crystal; space group; system; functional; remark; result
ScInGaN3; P3m1; -; GGA-PBEsol; -; formation energy -0.67 eV/atom
ordered HgS0.5Se0.5; P6_3mc; -; GGA-PBEsol; without LO-TO splitting; highest zone-center phonon frequency 256 cm-1
ordered SbOCl0.5Br0.5; -; two-dimensional (2D) nanosheet, uniaxial strain ε_yy = +4.8%, y in-plane and ⊥ shortest lattice vector; GGA-PBEsol; -; electron affinity 4.82 eV
Mo2W; P-3m1; uniaxially strained by -2.4% along [0001]; EAM (force field); -; volume 15.7 Å³/atom